GGA-PBEsol run on LuCo2Si2 (I4/mmm, tetragonal) finished: magnetic moment = 0.00 Bohr magnetons per atom
r2SCAN+rVV10 run on Tl2HfBr6 (Fm-3m, cubic) finished: mass per unit volume = 6.28 g cm⁻³, energy above the lowest-energy combination of other phases = 11 meV atom⁻¹, atomization energy per atom = 3.60 eV/atom
GGA-PBEsol run on Rh3Cd2Sn (P-3m1, trigonal) finished: cell volume per atom = 16.0 Å³ per atom
r2SCAN+rVV10 run on KSbP2S6 (P212121, orthorhombic) finished: maximum longitudinal piezoelectric constant e_33 = 0.22 C m⁻², maximum longitudinal piezoelectric coefficient d_33 = 14.8 pC/N, maximum longitudinal piezoelectric voltage coefficient = 84.6 mV m/N, highest piezoelectric charge constant in shear = 72.9 pC/N, hydrostatic piezoelectric strain constant = 0.0 pC/N, max. k_t² = 0.7 %
r2SCAN+rVV10 run on KLiO (P213, cubic) finished: mass per unit volume = 2.56 g cm⁻³, atomization energy per atom = 3.37 eV/atom
r²SCAN run on Zr2BN (Cmcm, orthorhombic) finished: r2SCAN (∂p/∂T)_V at 300 K = 3.51 MPa/K
r2SCAN+rVV10 run on Bi3SICl2 (C2/m) finished: conduction-band density of states effective mass = 0.52 m0, smallest principal value of the conduction-band effective mass tensor = 0.26 m0, effective electron mass m_n* in the direction of largest mass = 2.19 m0, energy of the next band above the CBM at the same k-point, relative to the CBM = 0.33 eV, m*_DOS,h = 1.90 m0, hole effective mass in the lightest direction = 0.12 m0
r2SCAN with independent particles and HSE06's gap, where absorption reaches 1 per μm run on Cd(SeCN)2 (P21/c), gap: HSE06, wavelength: 589, thickness: 500 finished: absorption onset (α = 1 μm⁻¹) = 4.10 eV
r²SCAN run on ErRe2SiC (Cmcm) finished: shear modulus G = 83 GPa, Young's modulus (Y) = 222 GPa
r2SCAN, of the electrons alone, at long wavelengths run on KAlO2 (I-42d, tetragonal) finished: n = 1.607, birefringence = 0.006 [measured: KAlO2 (cubic, Fd-3m): refractive index = 1.603 (single crystal, at 589 nm)]
r2SCAN+rVV10 run on YbIn2Se4 (Cccm, orthorhombic) finished: magnetic moment = 0.00 Bohr magnetons per atom
PBEsol with the coupling to phonons run on LaIr3Zn2 (P6/mmm, hexagonal) finished: γ = 27.42 mJ/(mol K²)
r²SCAN run on MgZrPt2 (Fm-3m, cubic) finished: enthalpy of formation = -1.03 eV/atom
r2SCAN+rVV10 run on ordered Rb0.5Li0.5Cl (Cmcm, orthorhombic) finished: mass per unit volume = 2.80 g cm⁻³, energy above the lowest-energy combination of other phases = 0 meV atom⁻¹, atomization energy per atom = 3.47 eV/atom
DD-r2SCANH with spin-orbit coupling run on Gd2S3-type Y2O3 (Pnma) finished: calculated VBM–CBM gap = 5.18 eV [measured: Y2O3 (cubic, Ia-3): band gap = 5.6 eV]
r2SCAN+rVV10 run on Hg2UO4 (P2/m, monoclinic) finished: mass per unit volume = 9.81 g cm⁻³, energy above the lowest-energy combination of other phases = -10 meV atom⁻¹, atomization energy per atom = 4.69 eV/atom
HSE06, of the electrons alone, at long wavelengths run on KNbWO6 (Ima2, orthorhombic) finished: n = 1.976, birefringence = 0.153
optB86b-vdW run on RbPd2Se3 (R-3m) finished: mass per unit volume = 5.65 g cm⁻³, energy above the lowest-energy combination of other phases = 13 meV atom⁻¹
r²SCAN run on CsY3Zn4Te2 (R-3m) finished: mass per unit volume = 5.50 g cm⁻³, energy above the lowest-energy combination of other phases = 37 meV atom⁻¹, atomization energy per atom = 3.25 eV/atom, electronic density of states at the Fermi level N(E_F) = 0.37 per eV per atom
HSE run on Cs3BN2 (P21/c, monoclinic) finished: calculated VBM–CBM gap = 2.75 eV
HSE run on Ra2AcTaO6 (R3, rhombohedral) finished: calculated direct gap E_g^dir = 5.23 eV, mass per unit volume = 8.61 g cm⁻³, energy above the lowest-energy combination of other phases = 74 meV atom⁻¹
r2SCAN+rVV10 run on K4In13Bi10 (I-43m, cubic) finished: enthalpy of formation = -0.19 eV/atom
r2SCAN+rVV10 run on Sn(NH2)2F2 (C2/m, monoclinic) finished: magnetic moment = 0.00 Bohr magnetons per atom
r2SCAN+D4 run on Zr5Te2 (I4/mmm, tetragonal) finished: cell volume per atom = 25.1 Å³ per atom
G₀W₀@HSE06 run on CaAl2As2 (R-3m, rhombohedral), start: HSE06 finished: minimum direct G0W0 band gap (HSE06 starting point) = 2.05 eV, minimum direct gap minus fundamental gap (G0W0 on HSE06) = 0.82 eV
r²SCAN run on Ge2C (I41/amd, tetragonal) finished: enthalpy of formation = 0.63 eV/atom
r²SCAN run on VReO6 (P4mm, tetragonal) finished: cell volume per atom = 13.6 Å³ per atom
r²SCAN run on Zn4TeBr6 (F-43m, cubic) finished: calculated direct gap E_g^dir = 3.39 eV, calculated band gap with SOC = 3.21 eV
r2SCAN+rVV10 run on Na2TiNiH6 (P4/mmm, tetragonal) finished: integrated solar absorptance A_sol of an optically flat surface = 53 %, −Re(ε)/Im(ε) at a wavelength of 1064 nm = 0.86, spectral reflectance at 1064 nm = 69 %, daylight transmittance at a film thickness of 10 nm = 65 %, absolute reflectance anisotropy between polarizations at 1064 nm = 46 points
r2SCAN, of the electrons alone, at long wavelengths run on Y2PtSe2 (P-3m1) finished: n = 2.993, birefringence = 0.678
r²SCAN run on MgRh2Si (Fm-3m, cubic) finished: intrinsic resistivity at 300 K = 6.5 μΩ·cm
r²SCAN run on CaMg2N2 (P-3m1, trigonal) (remark: without LO-TO splitting) finished: highest Γ-point phonon frequency = 517 1/cm